LiMgCl₂Br (010) (P2₁/m, no. 11), 11.3 Å thick film by WC -> conduction band minimum below the vacuum level 2.13 eV
BiVO4 (C2), (100) surface, 6.3 Å film by GGA-PBEsol -> conduction band minimum below the vacuum level 4.93 eV